First-principles data

Within r2SCAN+rVV10, P63mc BeO(11-20) on P-6m2 WC(10-10) (remark: this method missed its lab check) is found to have a static permittivity of the film's bulk crystal along the normal of 6.71 and an electronic permittivity of the film's bulk crystal along the normal of 2.95.

a ferroelectric orthorhombic ZrO₂ (210)/hexagonal WN (0001) junction was studied in r2SCAN+rVV10 (remark: this method missed its lab check), where its static permittivity of the film's bulk crystal along the normal equals 22.7 and its electronic permittivity of the film's bulk crystal along the normal equals 5.02.

a tetragonal ZrO₂ (001)/hexagonal Ru (101̄1) junction was studied in r2SCAN+rVV10 (remark: this method missed its lab check), where its static permittivity of the film's bulk crystal along the normal equals 18.1 and its electronic permittivity of the film's bulk crystal along the normal equals 4.73.

Within r2SCAN+rVV10, a cubic BN (110)/face-centered cubic Ag (110) junction (remark: this method missed its lab check) is found to have a static permittivity of the film's bulk crystal along the normal of 6.94 and an electronic permittivity of the film's bulk crystal along the normal of 4.47.